{"compound": "(101)-oriented MnZrGe surface", "space_group": "Pnma", "system": "ZrGe termination above Zr", "method": "DFT (r2SCAN)", "work function [eV]": 3.6}
{"compound": "(101)-oriented CuSmP2 surface", "space_group": "I4/mmm", "system": "P termination above P and Cu", "method": "DFT (r2SCAN)", "work function [eV]": 5.0}
{"compound": "MgGeN2", "space_group": "Cm", "system": "N antisite on the Ge site, 2a site (0.5, 0, 0.51), in equilibrium with the host's decomposition products", "method": "r2SCAN with HSE06 band edges", "formation energy with Fermi level at valence band top (charge +1) [eV]": 5.65, "formation energy with Fermi level at valence band top (charge 0) [eV]": 6.23, "formation energy with Fermi level at valence band top (charge -1) [eV]": 7.99, "formation energy with Fermi level at valence band top (charge -2) [eV]": 10.97}
{"compound": "(111)-oriented CrO surface", "space_group": "Cccm", "system": "O termination above 2 Cr", "method": "r2SCAN+U", "outer atoms move out from slab middle (O) [Å]": -0.09}
{"compound": "HfZr3Ru4", "space_group": "R-3m", "system": "(0001) surface, ending in half a plane of Zr over Ru, Zr, Ru and Hf", "method": "DFT (r2SCAN)", "outer atoms move out from slab middle (Zr) [Å]": -0.17}
{"compound": "beta-V2N", "space_group": "P-31m", "system": "dilute S solute", "method": "DFT (r2SCAN)", "remark": "it replaces N; with a chemical potential of -3.22 eV for the replaced atom", "heat of solution from its element [eV]": -0.01}
{"compound": "Sr0.75Ba0.25Cu2Ga", "space_group": "R-3m", "system": "random alloy", "method": "DFT (r2SCAN)", "formation energy [eV/atom]": -0.3}
{"compound": "(100)-oriented Tl2Cd3Sb3 surface", "space_group": "C2/m", "system": "TlSb termination above Tl", "method": "r2SCAN+rVV10", "outer atoms move out from slab middle (Tl) [Å]": 0.15, "outer atoms move out from slab middle (Sb) [Å]": 0.30}
{"compound": "Ba2LaTaO6", "space_group": "C2/m", "system": "Zr on La's site", "method": "DD-RSH-CAM", "transition level above valence band (+1/0) [eV]": 6.11, "transition level below conduction band (+1/0) [eV]": 0.19}
{"compound": "DyRbS2", "space_group": "R-3m", "system": "vacancy on the Rb sublattice, under the most favorable growth conditions for the defect", "method": "r2SCAN+rVV10 with HSE06 band edges", "formation energy with Fermi level in mid gap [eV]": -0.01}
{"compound": "chalcopyrite AlCuSe2", "system": "Al antisite on the Se site", "method": "r2SCAN with HSE06 band edges", "transition level above valence band (+1/0) [eV]": 1.09, "transition level below conduction band (+1/0) [eV]": 1.19, "transition level above valence band (0/-1) [eV]": 1.84, "transition level below conduction band (0/-1) [eV]": 0.44}
{"compound": "monoclinic HfO2", "space_group": "P21/c", "system": "Al on Hf's site next to Sr on Hf's site", "method": "DFT (r2SCAN)", "remark": "the host may rearrange around Al_Hf–Sr_Hf(-1); the host may rearrange around Sr_Hf(0)", "binding energy (positive if they attract) (Al_Hf(-1) + Sr_Hf(0) → Al_Hf–Sr_Hf(-1)) [eV]": 1.76}
{"compound": "In2CaF8", "space_group": "C2/m", "system": "In antisite on the Ca site", "method": "r2SCAN with HSE06 band edges", "unpaired electrons (charge +1)": 0.00, "unpaired electrons (charge 0)": 1, "unpaired electrons (charge -1)": 0.00}
{"compound": "(001)-oriented Mg3SeS2 surface", "space_group": "Immm", "system": "a half layer of MgSe termination above S", "method": "DFT (r2SCAN)", "outer atoms move out from slab middle (Mg) [Å]": -0.36, "outer atoms move out from slab middle (Se) [Å]": 0.05}
{"compound": "ZrSe3", "space_group": "P21/m", "method": "r2SCAN+rVV10", "layer thickness between outermost nuclei [Å]": 6.21, "layer spacing in the crystal [Å]": 9.41, "shortest contact between layers [Å]": 3.88}
{"compound": "Cd2HgS3", "space_group": "Cc", "system": "Cd interstitial", "method": "hybrid DFT (HSE06)", "remark": "further charges may be stable", "transition level above valence band (+2/+1) [eV]": 1.48, "transition level below conduction band (+2/+1) [eV]": 0.05, "transition level above valence band (+1/0) [eV]": 1.51, "transition level below conduction band (+1/0) [eV]": 0.01}
{"compound": "wurtzite ZnO", "system": "V_Zn migration, doubly negative", "method": "DFT (r2SCAN)", "remark": "not checked against measurements", "migration barrier (one hop, over the shortest distance, 3.21 Å) [eV]": 0.97}
{"compound": "SrTe3O8", "space_group": "P42/m", "system": "(110) surface, ending in half a plane of Sr over O, from the bulk band edges", "method": "hybrid DFT (HSE06)", "ionization potential [eV]": 5.7}
{"compound": "2H-WTe2", "system": "I substituting for Te, under the most favorable growth conditions for the defect", "method": "r2SCAN+rVV10 with HSE06 band edges", "remark": "further charges may be stable", "formation energy with Fermi level at valence band top (charge +1) [eV]": 1.39, "formation energy with Fermi level at valence band top (charge -1) [eV]": 3.84}
{"compound": "Zr5Si0.75Ir2.25", "space_group": "P6_3/mcm", "system": "randomly substituted solid solution", "method": "DFT (r2SCAN)", "mixing energy [meV/atom]": 48.7, "interaction parameter [eV per shared site]": 0.693, "density [g/cm³]": 9.70, "volume above Vegard's law [%]": 0.8}
{"compound": "InCuSeS", "space_group": "I2_12_12_1", "system": "neutral vacancy on the Cu sublattice, under copper-rich conditions", "method": "DFT (r2SCAN)", "unrelaxed formation energy [eV]": 0.59}
{"compound": "(20-1)-oriented InAu4Hf surface", "space_group": "C2/m", "system": "a half layer of Au2In termination above HfAu2", "method": "DFT (r2SCAN)", "outer atoms move out from slab middle (Au) [Å]": -0.20, "outer atoms move out from slab middle (In) [Å]": -0.12}
{"compound": "HoTe2O5Cl", "space_group": "P-1", "method": "r2SCAN+rVV10", "remark": "4f levels left out", "exfoliation energy [meV/Å²]": 17.6, "exfoliation energy [meV/atom]": 29, "layer ionisation energy [eV]": 7.08, "layer electron affinity [eV]": 3.76, "layer thickness between outermost nuclei [Å]": 8.40}
{"compound": "Dy2O3", "space_group": "P-3m1", "system": "interstitial Dy", "method": "hybrid DFT (HSE06)", "remark": "4f levels left out", "transition level above valence band (+3/+2) [eV]": 4.25, "transition level below conduction band (+3/+2) [eV]": 1.50, "transition level above valence band (+2/+1) [eV]": 4.53, "transition level below conduction band (+2/+1) [eV]": 1.22, "transition level above valence band (+1/0) [eV]": 5.08, "transition level below conduction band (+1/0) [eV]": 0.67}
{"compound": "(10-1)-oriented BiAgP2S6 surface", "space_group": "P-1", "system": "S termination above S, S, S and AgBi", "method": "r2SCAN+rVV10", "outer atoms move out from slab middle (S) [Å]": -0.06}
{"compound": "K2CoCl4", "space_group": "P21/c", "system": "(100) surface, ending in K over Cl", "method": "r2SCAN+U+rVV10", "moment within spheres of topmost atoms (Co) [μB]": 2.58}
{"compound": "(100)-oriented Ga2Cu4TiSc surface", "space_group": "P4/mmm", "system": "ScCu2Ga termination above TiCu2Ga and, on the other side, TiCu2Ga termination above ScCu2Ga", "method": "DFT (r2SCAN)", "mean surface energy [J/m²]": 1.70, "mean tensile surface stress averaged over directions [N/m]": 2.5}
{"compound": "CdCu2SiTeSe3", "space_group": "Cm", "system": "N substituting for Se, 2a site at x = 0.89, y = 0, z = 0.74, growth conditions giving the lowest defect formation energy", "method": "r2SCAN with HSE06 band edges", "formation energy with Fermi level at valence band top (charge 0) [eV]": 3.33, "formation energy with Fermi level at valence band top (charge -1) [eV]": 3.47}
{"compound": "GaPdSc", "space_group": "Pnma", "system": "interchange of one Ga atom and one Pd atom, charge: 0", "method": "DFT (r2SCAN)", "energy to exchange two nearby atoms [eV]": 0.88}
{"compound": "delafossite AgScO2", "space_group": "R-3m", "system": "F on O's site", "method": "hybrid DFT (HSE06)", "transition level above valence band (+1/0) [eV]": 2.91, "transition level below conduction band (+1/0) [eV]": 0.60, "transition level above valence band (0/-1) [eV]": 3.13, "transition level below conduction band (0/-1) [eV]": 0.39}
{"compound": "(211)-oriented bcc Ba surface", "system": "a half layer of Ba termination above Ba", "method": "DFT (r2SCAN)", "work function [eV]": 2.3, "lab value": "Ba (Im-3m): work function 2.49 eV (polycrystal, averaged literature data)"}
{"compound": "tetragonal GeP", "space_group": "I4mm", "method": "DFT (r2SCAN)", "nearest neighbours (Ge–P) [Å]": 2.38}